First-principles data

- parallel bilayer of BN midway between Ab Bc and Ab Ca stacking, biaxial strain ε = -1%, site order: bottom to top, uppercase = anion: LDA (remark: not checked against measurements) energy relative to Ab Bc stacking 4.43 meV per unit cell, interlayer distance between facing atomic planes 3.271 Å